Simulation summary

Formula	Space group	System	Theory	Remark	Step energy per repeat unit along the edge [meV]	Ledge energy per unit length [meV/Å]
cobalt	#194	ledge along [1$\bar{2}$10] characteristic of vicinal planes tilted towards (10$\bar{1}$0) from the (10$\bar{1}$1) face, one-layer step derived from non-reconstructed vicinal (30$\bar{3}$2), 12.5 Å terraces capped by a narrowly spaced plane pair, second most energetically favorable edge termination at the PBEsol level, its lowest-coordination site being Co with 6 nearest neighbors	DFT (PBEsol)	the same calculation in r2SCAN+rVV10 missed its lab check; depends on the convention for the terraces' area, here their perpendicular projection	499	203.3